DFT results

At the PBEsol+SOC level, MnB2 (Pmmn) shows a magnetization M of 0.11 μ_B/atom. Experimentally, MnB2 (P6/mmm) has a saturation moment per atom of 0.19 μB (per Mn atom, corrected for Mn3B4 impurity).
At the SevenNet-0 (machine-learned potential) level, BaCaHf2O6 (P4/mmm, tetragonal) shows a wavenumber of the lowest-lying optical phonon at the Brillouin zone centre (negative if imaginary) of -137.8 cm-1.
At the DFT-PBEsol level, YInTi2O7 (Imma) shows a shear modulus (VRH average) of 79.75 GPa, an isotropic Young's modulus in the Voigt–Reuss–Hill (VRH) scheme of 210.6 GPa, a Poisson's ratio (Voigt–Reuss–Hill average) of 0.320, a polycrystalline P-wave velocity of 7.424 km s⁻¹ and an aggregate shear-wave velocity VS of 3.817 km s⁻¹.
At the GW (G0W0 from PBE) level, hexagonal La2O3 (P-3m1) shows a calculated minimum direct energy gap of 5.786 eV. When La2O3 (C-form, Ia-3) is measured, the optical gap is 5.6 eV (film, onset of strong absorption, UV absorption edge).
At the vdW-DF2 level, Hf3Nb3Pt2 (Pmm2, orthorhombic) (-1.5% uniaxial strain along [010]) shows an average volume per atom of 19.5 A^3/atom.
At the DFT-r2SCAN level, Mn2CuGa (F-43m) shows an E_form of -0.16 eV atom⁻¹.
According to SevenNet-0 (machine-learned potential), IrNi3 (C2/m, monoclinic) has an E_form of 0.01 eV atom⁻¹.
At the DFT-HSE06 level, calcium orthostannate (Pbam, orthorhombic) shows a longest Ca–neighbour distance in the first coordination sphere of 2.792 Å.